Computed values

1. ordered HgSe0.5S0.5 in P-4m2: a relaxation time of 10 fs in r2SCAN with spin-orbit coupling p-type power factor maximised over carrier concentration at room temperature for a 10 fs scattering time 11.4 μW/(cm K²)